Computed values

| Crystal | Case | Theory | Remark | Bond dissociation energy at 0 K [eV] |
|---|---|---|---|---|
| MoCl₃I → MoCl₂I + Cl (gas phase) | - | CCSD(T)//ωB97X-D3(BJ) | not checked against measurements; some of this molecule's thresholds have a large triples correction | 3.40 |
| C₂HF₅ → CF₃CHF + F (gas phase) | parent molecule: pentafluoroethane | r²SCAN-D4//ωB97X-D3(BJ) | not checked against measurements | 4.87 |
| gas-phase dissociation SnCp(OH) → SnCp + OH | - | B2GP-PLYP-D3(BJ)//ωB97X-D3(BJ) | not checked against measurements | 4.02 |
| gas-phase dissociation VO(OiPr) → V(OiPr) + O | - | CCSD(T)//ωB97X-D3(BJ) | not checked against measurements; some of this molecule's thresholds have a large triples correction | 6.71 |
| gas-phase dissociation WO2Me2 → WO2Me + CH3 | - | B2GP-PLYP-D3(BJ)//ωB97X-D3(BJ) | not checked against measurements | 3.56 |
| gas-phase dissociation SnCl2(OMe) → SnCl2 + OCH3 | - | B2GP-PLYP-D3(BJ)//ωB97X-D3(BJ) | not checked against measurements | 1.28 |
| gas-phase dissociation SiH2(OiPr) → SiH(OiPr) + H | - | CCSD(T)//ωB97X-D3(BJ) | not checked against measurements | 2.27 |
| InCl₂(NSi₂H₆) → InCl(NSi₂H₆) + Cl (gas phase) | - | ωB97M-V//ωB97X-D3(BJ) | not checked against measurements | 3.82 |